formula	system	functional	remark	result
Ni_Ta in Ta(110) (site depth 2.2 Å)	-	rev-vdW-DF2	this method missed its lab check on pure metals	ΔE_subst with ferromagnetic Ni(s) as source and Ta(s) as sink 0.31 eV; ΔE_seg (this site minus the equivalent site at 4.6 Å depth) 0.35 eV
one zinc atom incorporated on the scandium sublattice of Al3Sc at 2.6 Å below the Al/Sc-terminated (111) face	-	BEEF-vdW on rescaled rev-vdW-DF2 geometries	the same calculation in rev-vdW-DF2 missed its lab check on pure metals	reaction energy ΔE for host + Zn(s) → Zn-substituted host + Sc(s) 2.20 eV; ΔE_seg (this site minus the equivalent site at 4.9 Å depth) -0.54 eV
Ir in place of one Ni atom 2.1 Å below the Al/Ni-terminated NiAl(110) surface	-	rev-vdW-DF2	this method missed its lab check on pure metals	incorporation energy of Ir in place of Ni with respect to crystalline Ir and ferromagnetic crystalline Ni -0.40 eV; ΔE_seg (this site minus the equivalent site at 4.2 Å depth) -0.02 eV
one Cu atom filling a single Co vacancy 3.0 Å beneath the Co/Si-terminated (100) facet of CoSi	-	r2SCAN+rVV10 on rescaled rev-vdW-DF2 geometries	the same calculation in rev-vdW-DF2 missed its lab check on pure metals; the slab may have a lower magnetic state; the clean slab may be magnetic	incorporation energy of Cu in place of Co with respect to crystalline Cu and ferromagnetic crystalline Co 0.95 eV
Ga_Mo in Mo(110) (site depth 4.4 Å)	-	BEEF-vdW on rescaled rev-vdW-DF2 geometries	the same calculation in rev-vdW-DF2 missed its lab check on pure metals	E_form(Ga_Mo) with respect to GaH3(g) − 3/2 H2(g) and solid Mo -1.43 eV
single O_Si defect in the first atomic layer of Ni/Si-terminated NiSi(111)	b < a < c setting, O relaxes off-site	RPBE on rescaled rev-vdW-DF2 geometries	the same calculation in rev-vdW-DF2 missed its lab check on pure metals	substitution energy of O for Si (O referenced to gas-phase H2O minus H2, Si to solid Si) 0.50 eV
single Ga-for-Mo substitution 2.3 Å deep in the Mo/Si-terminated (110) slab of tetragonal MoSi2	-	rev-vdW-DF2	this method missed its lab check on pure metals	E_form(Ga_Mo) with respect to GaH3(g) − 3/2 H2(g) and solid Mo 1.94 eV; ΔE_seg (this site minus the equivalent site at 4.6 Å depth) -0.61 eV
Ga in place of one Si atom 1.4 Å below the Si-terminated MnP-type RhSi(011) surface	axes b < a < c	RPBE on rescaled rev-vdW-DF2 geometries	the same calculation in rev-vdW-DF2 missed its lab check on pure metals	E_form(Ga_Si) with respect to GaH3(g) − 3/2 H2(g) and solid Si -0.35 eV; ΔE_seg (this site minus the equivalent site at 4.2 Å depth) 0.06 eV